DFT results

| compound | symmetry | system | functional | remark | result |
|---|---|---|---|---|---|
| α-cristobalite SiO2(101) with 4.9 single silanols per nm² | - | reaction O-SiF3* + H2O → O-SiF2(OH)* + HF (co-reactant's ligand exchange; following O-H* + SiF4 → O-SiF3* + HF; the grafted Si is bonded to one O of the surface), 1.63 nm² cell | HSE06-D3(BJ)//r2SCAN+rVV10 | r2SCAN+rVV10 missed its lab check on barriers; a higher saddle may lie on the way | barrier height ΔE‡ referenced to the adsorbed reactant state 0.88 eV; TS energy relative to isolated reactants 0.15 eV; ΔE‡_rev (adsorbed products → TS) 0.70 eV; effective activation barrier E$_{eff}$ (maximum height of any state above any preceding state, desorption included) 0.88 eV |
| amorphous Ga-Zn oxide (Ga:Zn = 2:1) | - | O atom (bonded to 3 Ga at 1.85 to 1.95 Å), defect-free, quenched sample 5 | r2SCAN | such values missed their lab check; a learned potential made the glass | ¹⁷O QCC (C_Q) 5.90 MHz; EFG asymmetry parameter η 0.32 |
| 4H-SiC | P63mc | Ta on C's site, 4H polytype, quasi-cubic (k) C site, charge +3, Ta relaxed off the site, like an interstitial beside a vacancy, no free-carrier scattering, 1e20 defects/cm³, averaged over directions | PBEsol (partly with r2SCAN force constants) + T-matrix and Boltzmann transport | the same calculation in r2SCAN missed its lab check on dopants that give free carriers; the defect's scattering is probably a little low; from a small supercell, whose images affect the defect strongly | lattice thermal conductivity κ$_L$ at 300 K including only the force-constant perturbation of the defect 153 W m⁻¹ K⁻¹ |
| amorphous phase of In-Ga-Zn-O with 4:1:1 cation stoichiometry | - | O atom (bonded to 3 In and 1 Zn; 3.54 Å from the defect) at interstitial H (charge -1; as H on metal; nearest metals In at 1.8 Å, In at 2.1 Å, Zn at 3.0 Å, In at 3.1 Å and In at 3.4 Å) | r2SCAN | not checked against measurements; a learned potential made the glass; usually not the lowest form at this charge; without the cell's charged background, about 0.2 eV higher per unit of positive charge; with the core hole its sign may differ | ΔE$_B$(O 1s, initial state) with respect to the pristine-film O average 0.28 eV; change in the atom's initial-state O 1s binding energy on introducing the defect 0.08 eV |